Calculated properties

formula	case	theory	Si-H distance (breaking bond) [Å]	Si-H Mayer bond order (breaking bond)	H-O distance (breaking bond) [Å]	H-O Mayer bond order (breaking bond)	Si-O distance (forming bond) [Å]	Si-O Mayer bond order (forming bond)
TS for the gas-phase reaction SiH3N(CH3)2 + CH3CH2OH → SiH2(N(CH3)2)(OCH2CH3) + H2, a protolysis	reaction path with spin multiplicity 1	ωB97X-D3(BJ)	1.78	0.52	1.13	0.52	1.86	0.62